According to TASK, an O vacancy with 2 F atoms added near the interface between orthorhombic Hf0.5Zr0.5O2(100) and amorphous Al2O3 (0.0 Å into the a-Al2O3 from interface 1) (remark: one site in one model; a metastable level in HSE06; the same calculation in HSE06 missed its lab check) has a transition level above valence band of orthorhombic Hf0.5Zr0.5O2 (0/-1) of 4.98 eV and a transition level above valence band of orthorhombic Hf0.5Zr0.5O2 (-1/-2) of 4.99 eV.